Task: estimate the GGA-PBEsol result for MoTaZr₂C₄ (P1, No. 1).
Answer: electronic density of states near the Fermi level (within about 0.4 eV) 0.364 states/eV per atom

Q: What does HSE06 hybrid DFT give for Al₄ScLa (C2/m, No. 12)?
A: The electronic density of states near the Fermi level (within about 0.4 eV) is 0.452 states/eV per atom.

Task: estimate the GGA-PBEsol result for YbIn (Pm-3m) (remark: doubtful).
Answer: electronic density of states near the Fermi level (within about 0.4 eV) 5.122 states/eV per atom

Task: estimate the HSE06 hybrid DFT result for La4Te7 (Cmm2).
Answer: electronic density of states near the Fermi level (within about 0.4 eV) 0.127 states/eV per atom